| Crystal | System | Functional | Remark | Activation energy from the adsorbed state [eV] | ΔE‡ measured from the infinitely separated reactants [eV] | Reverse activation energy from the adsorbed products [eV] | Overall energy barrier including desorption (largest rise from any state to a later one) [eV] |
|---|---|---|---|---|---|---|---|
| SiO2(101) surface (α-cristobalite) bearing 4.9 OH/nm² as single silanols | reaction O-VCl3* + H2O → O-VCl2(OH)* + HCl (co-reactant's ligand exchange; following O-H* + VCl4 → O-VCl3* + HCl; the grafted V is bonded to one O and one OH of the surface), cell cross-section 1.63 nm² parallel to the surface | HSE06-D3(BJ)//r²SCAN+rVV10 with a ωB97M-V cluster correction | r2SCAN+rVV10 missed its lab check on barriers | 0.88 | -0.15 | 0.17 | 1.14 |